First-principles data

When Ag2Cs2SeTe in P4mm, tetragonal (in the unit cell of Cs2Na2SeTe) is calculated with DFT (PBEsol), the wavenumber of the lowest-lying optical phonon at the Brillouin zone centre (negative if imaginary) is 13.61 cm-1.
We ran r2SCAN meta-GGA on BeCN2 in I-4m2, tetragonal (under 5 GPa pressure) and found that its wavenumber of the lowest-lying optical phonon at the Brillouin zone centre (negative if imaginary) is 364.6 cm-1.
When ordered Sn0.5Ge0.5O2 in Cmmm, orthorhombic is calculated with SevenNet-0 (machine-learned potential), the wavenumber of the lowest-lying optical phonon at the Brillouin zone centre (negative if imaginary) is 133.0 cm-1.
We ran DFT (PBEsol) on scandium monogermanide (ScGe) in Cmcm, orthorhombic (+0.8% (001) biaxial strain) and found that its wavenumber of the lowest-lying optical phonon at the Brillouin zone centre (negative if imaginary) is 111.2 cm-1.